AgAuIn (P4/nmm) by r2SCAN -> Vzz at the Ag nucleus -5.97 ×10²¹ V/m², Ag quadrupolar asymmetry parameter ηQ 0.00, Vzz at the In nucleus -9.59 ×10²¹ V/m², In quadrupolar asymmetry parameter ηQ 0.00, magnitude of CQ(In) 179 MHz, max. NQR freq. (In) 29.8 MHz
Sc3ZnAl3Si2 (P-62m) by r2SCAN -> Vzz at the Sc nucleus 1.11 ×10²¹ V/m², Sc quadrupolar asymmetry parameter ηQ 0.09, magnitude of CQ(Sc) 5.88 MHz, max. NQR freq. (Sc) 1.26 MHz, Vzz at the Zn nucleus -1.99 ×10²¹ V/m², Zn quadrupolar asymmetry parameter ηQ 0.00